DFT results

We ran RPBE//r2SCAN+rVV10 on the reaction Hf* + 4 F* + 2 SiBr4(g) → Hf vacancy + HfF2Br2(g) + 2 SiFBr3(g) at a top Hf atom (originally bonded to 6 F; already out on the surface, 6.3 Å from its lattice site) on fluorinated m-HfO2(-111) with 18.3 F/nm² (reconstructed surface, 1.31 nm² cell) (remark: r2SCAN+rVV10 missed its lab check on which materials etch; the surface has many rebuilt forms, and lower ones may exist; the surface is metastable, as it has a lower form) and found that its overall reaction energy, normalised to the number of atoms removed is 0.43 eV.
When the reaction Al* + 3 F* + 3 Hdmae(g) → Al(dmae)3(g) + 3 HF(g) (dmae = 2-dimethylaminoethoxide) at the added Al atom (originally bonded to 5 F) on α-AlF3(01-12) with one added AlF3 unit (1.92 nm² cell) is calculated with rev-vdW-DF2//r2SCAN+rVV10 (remark: r2SCAN+rVV10 missed its lab check on which materials etch), the overall reaction energy, normalised to the number of atoms removed is 2.77 eV.
We ran RPBE//r2SCAN+rVV10 on the reaction Ca* + 2 F* + H2(g) → Ca vacancy + CaHF(g) + HF(g) at a top Ca atom (originally bonded to 7 F) on CaF2(111) (1.52 nm² supercell) (remark: r2SCAN+rVV10 missed its lab check on which materials etch) and found that its overall reaction energy, normalised to the number of atoms removed is 6.90 eV.
We ran rev-vdW-DF2//r2SCAN+rVV10 on the reaction La* + 3 Cl* + SMe2(g) → La vacancy + LaCl3(SMe2)(g) at a top La atom (originally bonded to 8 Cl) on LaCl3(10-10) (1.96 nm² supercell) (remark: not checked against measurements) and found that its overall reaction energy, normalised to the number of atoms removed is 3.46 eV.
When the reaction Ga* + 3 F* + PEt3(g) → Ga vacancy + GaF3(PEt3)(g) at a top Ga atom (originally bonded to 5 F) on GaF3(01-12), fivefold site (2.01 nm² supercell) is calculated with rev-vdW-DF2//r2SCAN+rVV10 (remark: not checked against measurements), the overall reaction energy, normalised to the number of atoms removed is 1.96 eV.
When the etch reaction ZrF4(s) + 3 H2O(g) → ZrF(OH)3(g) + 3 HF(g) of ZrF4 in its bulk form [C2/c] is calculated with r2SCAN+rVV10, the overall reaction energy, normalised to the number of atoms removed is 4.30 eV.
We ran r2SCAN+rVV10 on the etch reaction 1/2 Al2O3(s) + 3 HCl(g) + N2H4(g) → AlCl3(N2H4)(g) + 1.5 H2O(g) of Al2O3 in its bulk form [R-3c] and found that its overall reaction energy, normalised to the number of atoms removed is -0.27 eV.
We ran HSE06-D3(BJ)//r2SCAN+rVV10 on the etch reaction SnF4(s) + 4 CH3OH(g) → Sn(OCH3)4(g) + 4 HF(g) of SnF4 in its bulk form [I4/mmm] (remark: only r2SCAN+rVV10 has a lab check's verdict) and found that its overall reaction energy, normalised to the number of atoms removed is 2.87 eV.
When the reaction Sc* + 3 F* + 3 HBr(g) → Sc vacancy + ScBr3(g) + 3 HF(g) at a top Sc atom (originally bonded to 6 F) on ScF3(100) at its sixfold site (1.62 nm² cell) is calculated with RPBE//r2SCAN+rVV10 (remark: r2SCAN+rVV10 missed its lab check on which materials etch; includes a rearrangement of the surface; the vacancy's form may be peculiar to r2SCAN+rVV10), the overall reaction energy, normalised to the number of atoms removed is 4.64 eV.
When the reaction Hf* + 4 F* + 3 Zn(C2H5)2(g) → Hf vacancy + HfF(C2H5)3(g) + 3 ZnF(C2H5)(g) at a top Hf atom (originally bonded to 6 F) on HfF4(-111) (1.78 nm² supercell) is calculated with rev-vdW-DF2//r2SCAN+rVV10 (remark: r2SCAN+rVV10 missed its lab check on which materials etch), the overall reaction energy, normalised to the number of atoms removed is 5.83 eV.
We ran RPBE//r2SCAN+rVV10 on the reaction Sn* + 4 F* + CH3SH(g) → Sn vacancy + SnF3(SCH3)(g) + HF(g) at a top Sn atom (originally bonded to 5 O and 1 F) on fluorinated (110) surface of rutile SnO2 bearing 9.3 F atoms per nm² (1.29 nm² supercell) (remark: r2SCAN+rVV10 missed its lab check on which materials etch; sensitive to the slab's thickness) and found that its overall reaction energy, normalised to the number of atoms removed is 2.35 eV.
When the etch reaction CuCl(s) + C2H6(g) → Cu(C2H5)(g) + HCl(g) of CuCl in its bulk form [F-43m] is calculated with rev-vdW-DF2//r2SCAN+rVV10 (remark: only r2SCAN+rVV10 has a lab check's verdict), the overall reaction energy, normalised to the number of atoms removed is 3.46 eV.
We ran HSE06-D3(BJ)//r2SCAN+rVV10 on the reaction Cu* + 2 Cl* + CNCH3(g) → Cu vacancy + CuCl2(CNCH3)(g) at a top Cu atom (originally bonded to 4 Cl) on CuCl2(001) (1.67 nm² supercell) (remark: not checked against measurements; a lower magnetic state may exist; its electronic state is in doubt) and found that its overall reaction energy, normalised to the number of atoms removed is 2.37 eV.
When the etch reaction MgF2(s) + 2 CF3COOH(g) → Mg(CF3COO)2(g) + 2 HF(g) of MgF2 in its bulk form [P42/mnm] is calculated with RPBE//r2SCAN+rVV10 (remark: only r2SCAN+rVV10 has a lab check's verdict), the overall reaction energy, normalised to the number of atoms removed is 2.36 eV.
We ran r2SCAN+rVV10 on the etch reaction ZnF2(s) + 2 H2O(g) → Zn(OH)2(g) + 2 HF(g) of ZnF2 in its bulk form [P42/mnm] and found that its overall reaction energy, normalised to the number of atoms removed is 3.47 eV.
When the reaction Y* + 3 F* + 2 HI(g) → Y vacancy + YFI2(g) + 2 HF(g) at a top Y atom (originally bonded to 3 O and 3 F) on fluorinated (111) surface of cubic bixbyite Y2O3, 3.1 F atoms/nm² (1.94 nm² supercell) is calculated with HSE06-D3(BJ)//r2SCAN+rVV10 (remark: r2SCAN+rVV10 missed its lab check on which materials etch), the overall reaction energy, normalised to the number of atoms removed is 8.47 eV.
When the reaction Ba* + 2 F* + Si(CH3)3(OCH3)(g) → Ba vacancy + BaF(OCH3)(g) + SiF(CH3)3(g) at a top Ba atom (originally bonded to 7 F) on BaF2(111) (1.48 nm² supercell) is calculated with RPBE//r2SCAN+rVV10 (remark: r2SCAN+rVV10 missed its lab check on which materials etch), the overall reaction energy, normalised to the number of atoms removed is 4.45 eV.